A Mo atom (in F5Mo; bonded to 5 F, and to 2 W of the surface) of the adsorbed product of the step MoF6 → MoF5* + F* on adsorbate-free W (110) facet (0.88 nm⁻² coverage) was studied in r2SCAN ΔSCF on r2SCAN+rVV10 geometries (remark: not checked against measurements; the product may have lower forms; about the mean of a spin-split line; less sure for a transition metal in a compound), where its Mo 3d5/2 BE shift from Mo with 6 bonded F neighbors in MoF6 vapor (WF of the adsorbate-free surface added) equals -9.76 eV, its initial-state Mo 3d5/2 CLS vs Mo bonded to 6 F in MoF6(g), after adding Φ of the adsorbate-free surface equals -5.71 eV and its relaxation contribution to the Mo 3d5/2 chemical shift relative to Mo bonded to 6 F in the free MoF6 molecule, after addition of the adsorbate-free substrate's work function equals -4.05 eV.
Within HSE06 ΔSCF on r2SCAN+rVV10 geometries, a Mo atom (in C8H25MoN4; bonded to 4 N, and to 2 O of the surface) of reacted Mo(NMe2)4 (turned into C8H25MoN4 (with H from the slab, on O)) on amorphous SiO2 with 4.1 OH per nm² (coverage 0.69 per nm²) (remark: not checked against measurements; one small patch, and a learned potential made the glass; the surface is metastable, as it has a lower form; other products may be lower; less sure for a transition metal in a compound) is found to have a core-level Mo 3d5/2 binding-energy shift (relative to Mo bonded to 4 N in gaseous Mo(NMe2)4) of 0.35 eV.
A Mo atom (in ClMoO; bonded to O and Cl, and to 2 Ru of the surface) of reacted MoOCl4 (split into ClMoO (on Ru) and 3 × Cl (on Ru)) on adsorbate-free Ru (0001) facet (0.99 nm⁻² coverage) was studied in r2SCAN ΔSCF on r2SCAN+rVV10 geometries (remark: not checked against measurements; other products may be lower; less sure for a transition metal in a compound), where its Mo 3d5/2 CLS after adding the surface's pre-adsorption work function (ref. Mo bonded to O and 4 Cl in MoOCl4 gas) equals -6.40 eV, its initial-state part of the Mo 3d5/2 shift (relative to Mo bonded to O and 4 Cl in gaseous MoOCl4, after adding the adsorbate-free surface's work function) equals -3.10 eV and its final-state (screening) part of the Mo 3d5/2 shift (relative to Mo bonded to O and 4 Cl in gaseous MoOCl4, after adding the adsorbate-free surface's work function) equals -3.30 eV.